Calculated properties

crystal & symmetry & theory & result \\
\hline
rhombohedral NaCdF$_{3}$ & R$\bar{3}$ & DFT (r2SCAN) & mass per unit volume 4.30 g/cc; cohesive energy E$_{c}$ 3.60 eV atom⁻¹ \\
lithium sodalite (Li$_{4}$Al$_{3}$Si$_{3}$O$_{12}$Cl) & - & r2SCAN+rVV10 & mass per unit volume 2.36 g/cc; energy above the convex hull of competing phases 12 meV per atom; cohesive energy E$_{c}$ 5.92 eV atom⁻¹ \\